First-principles data

DFT-PBE gives hexagonal Co4MgGe (cobalt magnesium germanide) (P-6m2) (at 15 GPa) (remark: doubtful) a magnetic moment per atom of 0.51 μ_B/atom. GFN1-xTB (tight binding) gives In2PAs (F-43m) a modulus of rigidity (Hill average) of 19.05 GPa, a polycrystalline Young's modulus (Hill) of 51.66 GPa, a C11 of 76.09 GPa, a C12 of 51.57 GPa and a C44 of 25.60 GPa.